First-principles data

When orthorhombic Ga5Rh3Y2 (Ibam) is calculated with isotropic Eliashberg theory in r2SCAN, the superconducting transition temperature from isotropic Eliashberg theory is 0.0 K.
When Sc2ZrCo (Pnma) is calculated with isotropic Eliashberg theory in r2SCAN, the superconducting transition temperature from isotropic Eliashberg theory is 4.6 K.